Computed values

amorphous InGaZnO4 (cooled at 270 K/ps), O atom (bonded to 2 Ga and 1 Zn at 1.84 to 1.99 Å), defect-free, quenched sample 5
functional: r2SCAN meta-GGA
remark: such values missed their lab check; a learned potential made the glass
quadrupole coupling C_Q of ¹⁷O: 4.23 MHz
field-gradient asymmetry η: 0.56